| Crystal | Space group | Case | Functional | Remark | Result |
|---|---|---|---|---|---|
| Cu2ZnSnS4 | I-4 | Te substituting for S, 1 in 16 | DFT-r2SCAN | - | cell parameter a 5.462 angstrom; lattice parameter c 10.90 angstrom; mean dopant–neighbour distance over the 4 closest atoms 2.595 angstrom; ΔV/V (per-atom volumes) 2.489 % |
| Fe3Al | No. 225 | Nb_Fe defect (next to 4 Al and 4 Fe), 1 in every 24 substituted | DFT-PBEsol | - | cell parameter a 5.698 angstrom; mean dopant–neighbour distance over the 8 closest atoms 2.564 angstrom; ΔV/V (per-atom volumes) 1.936 % |
| GaAl5P6 | No. 157 | Ge_P defect (site 2 of 3), 1 in every 18 substituted | DFT-r2SCAN | - | cell parameter a 6.694 angstrom; lattice parameter c 6.399 angstrom; mean dopant–neighbour distance over the 4 closest atoms 2.438 angstrom; ΔV/V (per-atom volumes) 0.836 % |
| Ni7Ge2Si | I4/mmm | - | DFT-r2SCAN | - | cell parameter a 3.625 angstrom; lattice parameter c 18.33 angstrom; volumetric mass density 8.056 g/cm3; nearest-neighbor distance averaged over all atoms 2.361 angstrom; minimum interatomic distance 2.342 angstrom |
| CoCu3Al5 | No. 5 | - | DFT-PBEsol | - | cell parameter a 5.628 angstrom; b-axis lattice constant 5.632 angstrom; lattice parameter c 8.969 angstrom |
| YNiBi | I-4m2 | Pb substituting for Bi, under +2% of biaxial strain in the (001) plane, 1 in 8 | DFT-PBEsol | - | cell parameter a 4.609 angstrom; lattice parameter c 6.332 angstrom; mean dopant–neighbour distance over the 4 closest atoms 2.803 angstrom; ΔV/V (per-atom volumes) -0.013 % |
| TiMo2RuN4 | No. 164 | B_N defect (next to 3 Mo and 3 Ru), 1 in every 16 substituted | DFT-r2SCAN | - | cell parameter a 2.870 angstrom; lattice parameter c 11.15 angstrom; mean dopant–neighbour distance over the 6 closest atoms 2.165 angstrom; ΔV/V (per-atom volumes) 0.797 % |
| MnCo4Al5 | P4/mmm | - | DFT-PBEsol | - | cell parameter a 2.819 angstrom; lattice parameter c 14.45 angstrom; volumetric mass density 6.153 g/cm3; nearest-neighbor distance averaged over all atoms 2.452 angstrom; minimum interatomic distance 2.442 angstrom |
| Ir3S2 | No. 155 | - | DFT-r2SCAN | - | cell parameter a 5.988 angstrom; lattice parameter c 7.736 angstrom; volumetric mass density 13.29 g/cm3; nearest-neighbor distance averaged over all atoms 2.329 angstrom; mean S–neighbor distance (6 nearest neighbors) 2.411 angstrom |
| Sn2Ge2SeTe3 | No. 8 | - | DFT-PBEsol | - | cell parameter a 7.349 angstrom; b-axis lattice constant 4.239 angstrom; lattice parameter c 14.32 angstrom; volumetric mass density 6.383 g/cm3; nearest-neighbor distance averaged over all atoms 2.897 angstrom; mean Ge–neighbor distance (6 nearest neighbors) 2.956 angstrom |
| SrCa3Hf4O12 | No. 6 | S_O defect (site 4 of 8), 1 in every 24 substituted | DFT-HSE06 | - | cell parameter a 5.657 angstrom; b-axis lattice constant 8.267 angstrom; lattice parameter c 5.728 angstrom; mean dopant–neighbour distance over the 4 closest atoms 2.558 angstrom; ΔV/V (per-atom volumes) 3.300 % |
| Cr3As | No. 223 | - | DFT-PBEsol | - | cell parameter a 4.519 angstrom |
| hexagonal Cr2N | - | Mn_Cr defect, 1 in every 18 substituted | DFT-r2SCAN | doubtful: the cells may be in different spin or electronic states, so their differences needn't come from the stated change | cell parameter a 4.866 angstrom; lattice parameter c 4.554 angstrom; mean dopant–neighbour distance over the 3 closest atoms 2.052 angstrom; ΔV/V (per-atom volumes) 8.970 % |
| Ti3Si5C8 | No. 6 | Ge_C defect (site 3 of 8), 1 in every 16 substituted | DFT-r2SCAN | - | cell parameter a 5.544 angstrom; b-axis lattice constant 3.196 angstrom; lattice parameter c 10.68 angstrom; mean dopant–neighbour distance over the 4 closest atoms 2.291 angstrom; ΔV/V (per-atom volumes) 4.093 % |
| Zr3Co2Ga4 | C2/m | - | DFT-r2SCAN | - | cell parameter a 9.998 angstrom; b-axis lattice constant 4.069 angstrom; lattice parameter c 7.761 angstrom; volumetric mass density 7.512 g/cm3; nearest-neighbor distance averaged over all atoms 2.475 angstrom; ∠(a, c) of the conventional cell 110.1 deg |
| SiSe2 | No. 12 | Te_Se defect, 1 in every 24 substituted | HSE06+D3 | - | cell parameter a 5.933 angstrom; b-axis lattice constant 10.49 angstrom; lattice parameter c 5.877 angstrom; mean dopant–neighbour distance over the 2 closest atoms 2.493 angstrom; ΔV/V (per-atom volumes) 1.205 % |